First-principles data

Calculations on TaCu (space group Pm-3m) (started as P4/mmm) with DFT (r2SCAN) (remark: doubtful) yield a density of states within about 0.2 eV of the Fermi level of 0.364 states/eV per atom and a mean Fermi velocity of 3.461 10⁵ m/s.

Calculations on hafnium zirconate (space group #65) (4 GPa) with DFT-PBEsol yield a longest distance from O to its first shell of neighbours of 2.085 Å and a change in volume of -1.764 %.

With DFT-PBE, we obtain for fcc nickel an elastic Debye temperature of 487.1 K. Measurements on it find a Debye temperature of 440 K (calorimetric, low-temperature limit).

Calculations on TaWCo$_{4}$ (space group #216) with EAM (force field) yield a bulk modulus of 208 GPa.

Calculations on InAlN2 (space group P3m1) with DFT-PBEsol yield a transverse speed of sound in a polycrystal of 3.661 km/s and an elastic Debye temperature of 519.3 K.

Calculations on simple cubic arsenic with DFT-PBEsol yield a density of 6.366 g/cm³, a mean distance to the nearest neighbour of 2.694 Å, a lattice constant a of 2.694 Å and a mean distance from the As site to its 6 nearest neighbours of 2.694 Å. Experimentally, As (gray, R-3m) has a density of 5.78 g/cm³ (298 K).

Calculations on Li$_{6}$CoSb$_{2}$ (space group #189) with DFT-PBEsol yield a net magnetic moment of 0.09 μB/atom.

With DFT (r2SCAN), we obtain for gamma-CuBr (space group F-43m) (+2% biaxial strain in the (001) plane) an energy relative to the unstrained cell of 1.631 meV/atom and a mean in-plane stress, positive in tension of 0.585 GPa.

Calculations on InGaN$_{2}$ (space group #156) with GFN1-xTB (tight binding) yield a lowest optical phonon at the zone centre (negative if imaginary) of 78.74 cm⁻¹.

With DFT (LDA), we obtain for vanadium(IV) selenide (space group #164) (remark: not the ground state) a volume of 18.4 Å³/atom.

Calculations on HfTaPtZn (space group #99) with PET-MAD-S 1.6 (machine-learned potential) (remark: without LO-TO splitting) yield a highest zone-center phonon frequency of 185 cm-1.

Calculations on CdHgSeTe (space group #156) with DFT (LDA) yield a formation energy of -0.22 eV/atom.

With r2SCAN+rVV10, we obtain for molybdenum mononitride (space group #194) a density of states within about 0.2 eV of the Fermi level of 0.352 states/eV per atom.

With MACE-MPA-0 (machine-learned potential), we obtain for W2MoSi6 (space group C222) (+1.5% biaxial strain in the (001) plane) an energy relative to the unstrained cell of 9.311 meV/atom and a mean in-plane stress, positive in tension of 7.100 GPa.

With DFT-PBEsol, we obtain for a sheet of WSSe (-1% biaxial strain in its plane) (remark: without LO-TO splitting) a highest zone-center phonon frequency of 423 cm-1.

Calculations on rock salt sodium fluoride (space group #225) with DFT-PBE yield a lattice constant a of 4.697 Å, a density of 2.692 g/cm³ and a mean distance to the nearest neighbour of 2.348 Å. As measured, it has a = 4.634 Å (powder, X-ray diffraction) and a density of 2.839 g/cm³ (halite type, X-ray density).

Calculations on Zn$_{4}$TeO$_{7}$ (space group #216) with MACE-MPA-0 (machine-learned potential) yield a longitudinal speed of sound in a polycrystal of 5.703 km/s, a transverse speed of sound in a polycrystal of 2.647 km/s and an elastic Debye temperature of 370.0 K.

With DFT-PBE, we obtain for PdNiSi$_{2}$ (space group #31) (-4.5% [010] uniaxial strain, lateral dimensions fixed) a mean distance to the nearest neighbour of 2.332 Å, a shortest distance from Ni to its first shell of neighbours of 2.343 Å and a longest distance from Ni to its first shell of neighbours of 2.806 Å.

With PET-OMat-S (machine-learned potential), we obtain for Sn$_{3}$Ge$_{3}$N$_{8}$ (space group #146) a lowest optical phonon at the zone centre (negative if imaginary) of 90.92 cm⁻¹.

Calculations on SnSi$_{3}$ (space group #156) with DFT (r2SCAN) yield a lowest optical phonon at the zone centre (negative if imaginary) of 51.46 cm⁻¹.

Calculations on Hf2N2S (space group P63/mmc) (-4.5% biaxial strain in the (0001) plane) with PET-OMat-S (machine-learned potential) yield a volume of 13.5 Å³/atom.

With hybrid DFT (HSE06), we obtain for a sheet of PbSb$_{2}$Se$_{2}$Te$_{2}$ (remark: doubtful: the step to a band edge, which was taken from another method's bands, may not hold here) a computed smallest direct gap of 0.529 eV.

Calculations on Zn6S5Te (space group P3m1) with SevenNet-l3i5 (machine-learned potential) yield a formation energy of -0.72 eV/atom.

Calculations on Pb$_{3}$S$_{2}$Se (space group #164) ([0001] axis strained uniaxially by +1.5%) with SevenNet-0 (machine-learned potential) yield a lowest optical phonon at the zone centre (negative if imaginary) of 32.18 cm⁻¹.